DFT results

InS (100) (Pnnm)/SrZrO$_3$ (100) (Pm-3m) interface
functional: r²SCAN+rVV10 with HSE06 band edges
valence band offset (InS relative to SrZrO$_3$): -1.15 eV
conduction band offset (InS relative to SrZrO$_3$): -4.11 eV

film of PbPd on a-ZrO$_2$
functional: r²SCAN with HSE06 band edges
remark: a learned potential made the glass; doubtful
p-type SBH: 3.71 eV